transition-state theory on ωB97M-V//r2SCAN+rVV10 run on SiOCH, modeled as methylated amorphous SiO2 with 2.8 Si-CH3 and 1.4 OH per nm², reaction C-H* + RuO4 → C-(RuO4·H)* at a full inhibitor layer of methanesulfonic acid (bound by MeSO3H + OH* → CH3SO3* + H2O; 0.7 per nm²), 1.45 nm² surface unit cell, gas-phase pressure of 10 Pa (remark: not checked against measurements; one patch of a glass that a learned potential made; the product can fall back, so it assumes a further step that takes 1 s; the slab may have a lower form; with estimated vibrations) finished: lg(r_net / s⁻¹) per site, competing pathways excluded, T = 150 °C = -9.4, lg(r_net / s⁻¹) per site, competing pathways excluded, T = 250 °C = -7.5, lg(r_net / s⁻¹) per site, competing pathways excluded, T = 350 °C = -6.3
transition-state theory on r2SCAN+rVV10 run on bare W(110) slab, reaction AlMe2(OiPr) → AlC4H10O* + CH3* (AlMe2(OiPr) = isopropoxodimethylaluminium) at a full inhibitor layer of acetylacetone (enol) (bound by Hacac → C5H7O2* + ½ H2; 2.7 per nm²), less one molecule per cell,, 1.48 nm² surface unit cell, gas-phase pressure of 10 Pa (remark: not checked against measurements; from a constrained structure, not a true saddle; the product can fall back, so it assumes a further step that takes 1 s; with estimated vibrations) finished: lg(r_net / s⁻¹) per site, competing pathways excluded, T = 150 °C = 4.1, lg(r_net / s⁻¹) per site, competing pathways excluded, T = 250 °C = 3.5, lg(r_net / s⁻¹) per site, competing pathways excluded, T = 350 °C = 3.0
transition-state theory on HSE06-D3(BJ)//r2SCAN+rVV10 run on amorphous Al2O3 with 7.2 OH per nm², reaction O-H* + MoCl5 → O-MoCl4* + HCl at a full inhibitor layer of butylsilane (bound by SiH3(nBu) + H* → SiC4H11* + H2; 2.7 per nm²), 1.11 nm² cell, gas at 10 Pa (remark: not checked against measurements; an unconfirmed saddle; one patch of a glass that a learned potential made; the separated products may be too high; the slab has a lower form; with estimated vibrations) finished: lg(r_net / s⁻¹) per site, competing pathways excluded, T = 250 °C = -3.2, lg(r_net / s⁻¹) per site, competing pathways excluded, T = 400 °C = -3.0, lg(r_net / s⁻¹) per site, competing pathways excluded, T = 550 °C = -2.9
transition-state theory on rev-vdW-DF2//r2SCAN+rVV10 run on bare Mo(110) slab, reaction MoCl5 → MoCl4* + Cl* at a full inhibitor layer of butylamine (bound by BuNH2 → C4H10N* + ½ H2; 5.9 per nm²), less one molecule per cell,, 1.54 nm² surface unit cell, gas-phase pressure of 10 Pa (remark: not checked against measurements; from a constrained structure, not a true saddle; other bonds change too; the adsorbed precursor is ionized, so this holds only at about one per cell; the rate leaves out the wait in a deeper state, so may be far too fast; the top may be a constrained point on the way into the layer; with estimated vibrations) finished: lg(r_net / s⁻¹) per site, competing pathways excluded, T = 250 °C = 3.9, lg(r_net / s⁻¹) per site, competing pathways excluded, T = 400 °C = 3.7, lg(r_net / s⁻¹) per site, competing pathways excluded, T = 550 °C = 3.1
transition-state theory on rev-vdW-DF2//r2SCAN+rVV10 run on bare Ru(0001), reaction Hf(NMe2)4 → Hf(NMe2)3* + NMe2* (Hf(NMe2)4 = tetrakis(dimethylamido)hafnium) at a full inhibitor layer of hexafluoroacetylacetone (enol) (bound by Hhfac → C5HO2F6* + ½ H2; 2.5 per nm²), 1.57 nm² cell, gas at 10 Pa (remark: not checked against measurements; an unconfirmed saddle; the inhibitors move aside, over an unknown barrier; the product can fall back, so it assumes a further step that takes 1 s; with estimated vibrations) finished: lg(r_net / s⁻¹) per site, competing pathways excluded, T = 150 °C = -23.3, lg(r_net / s⁻¹) per site, competing pathways excluded, T = 250 °C = -21.8, lg(r_net / s⁻¹) per site, competing pathways excluded, T = 350 °C = -21.5
transition-state theory on HSE06-D3(BJ)//r2SCAN+rVV10 run on amorphous HfO2 with 6.7×10¹⁴ OH/cm², reaction [C5H7O2]* + HfCp2Me2 → Me* + [C5H7O2]Hf(C5H5)2Me* (HfCp2Me2 = bis(cyclopentadienyl)dimethylhafnium) at a full inhibitor layer of acetylacetone (enol) (bound by Hacac + OH* → C5H7O2* + H2O; 3.3 per nm²), 1.19 nm² surface unit cell, gas-phase pressure of 10 Pa (remark: not checked against measurements; a higher saddle may lie on the way; a product has no bond to the surface, and might desorb; an unconfirmed saddle; one patch of a glass that a learned potential made; the product can fall back, so it assumes a further step that takes 1 s; with estimated vibrations) finished: lg(r_net / s⁻¹) per site, competing pathways excluded, T = 150 °C = -17.2, lg(r_net / s⁻¹) per site, competing pathways excluded, T = 250 °C = -14.9, lg(r_net / s⁻¹) per site, competing pathways excluded, T = 350 °C = -14.8
transition-state theory on r2SCAN+rVV10 run on bare Cu(111) slab, reaction SiMe3(NHSiMe3) → SiMe3* + NHSiMe3* (SiMe3(NHSiMe3) = hexamethyldisilazane), 0.88 nm² surface unit cell, gas-phase pressure of 10 Pa (remark: this method missed its lab check on sticking probabilities; crowded by its periodic images; the product can fall back, so it assumes a further step that takes 1 s; with estimated vibrations) finished: lg(r_net / s⁻¹) per site, competing pathways excluded, T = 150 °C = -10.9, lg(r_net / s⁻¹) per site, competing pathways excluded, T = 250 °C = -9.3, lg(r_net / s⁻¹) per site, competing pathways excluded, T = 350 °C = -9.3, lg(r_net / s⁻¹) per site, competing pathways excluded, T = 450 °C = -9.9
transition-state theory on rev-vdW-DF2//r2SCAN+rVV10 run on a-Si3N4 with 4.3 NH2/nm² and 4.3 NH/nm², reaction N-H* + Ru(tmm)(CO)3 → N-Ru(CO)3(tmm·H)* (Ru(tmm)(CO)3 = tricarbonyl(trimethylenemethane)ruthenium) at a full inhibitor layer of 1,2,4-triazole (bound by triazole + NH2* → C2H2N3* + NH3; 3.4 per nm²), less one molecule per cell,, 1.16 nm² surface unit cell, gas-phase pressure of 10 Pa (remark: not checked against measurements; its edge-sharing tetrahedra may be unusually reactive; one patch of a glass that a learned potential made; the product can fall back, so it assumes a further step that takes 1 s; the slab has a lower form; with estimated vibrations) finished: lg(r_net / s⁻¹) per site, competing pathways excluded, T = 150 °C = -19.2, lg(r_net / s⁻¹) per site, competing pathways excluded, T = 250 °C = -18.2, lg(r_net / s⁻¹) per site, competing pathways excluded, T = 350 °C = -17.4
transition-state theory on optB88-vdW//r2SCAN+rVV10 run on amorphous TiO2 with 4.1×10¹⁴ OH/cm², reaction O-H* + MoO2Cl2 → O-MoO2Cl* + HCl at a full inhibitor layer of trimethoxy(propyl)silane (bound by Si(nPr)(OMe)3 + H* → SiC5H13O2* + CH4O; 2.0 per nm²), less one molecule per cell,, 1.46 nm² surface unit cell, gas-phase pressure of 10 Pa (remark: not checked against measurements; one patch of a glass that a learned potential made; with estimated vibrations) finished: lg(r_net / s⁻¹) per site, competing pathways excluded, T = 250 °C = 1.3, lg(r_net / s⁻¹) per site, competing pathways excluded, T = 400 °C = 0.8, lg(r_net / s⁻¹) per site, competing pathways excluded, T = 550 °C = 0.6
transition-state theory on rev-vdW-DF2//r2SCAN+rVV10 run on clean TiN(100), reaction butanal → C4H7O* + H* (by C-H scission, with the H going to the surface's N), 1.16 nm² surface unit cell, gas-phase pressure of 10 Pa (remark: this method missed its lab check on sticking probabilities; the path was followed in a higher electronic state; the product can fall back, so it assumes a further step that takes 1 s; with estimated vibrations) finished: lg(r_net / s⁻¹) per site, competing pathways excluded, T = 150 °C = -7.2, lg(r_net / s⁻¹) per site, competing pathways excluded, T = 250 °C = -8.5, lg(r_net / s⁻¹) per site, competing pathways excluded, T = 350 °C = -9.3, lg(r_net / s⁻¹) per site, competing pathways excluded, T = 450 °C = -9.9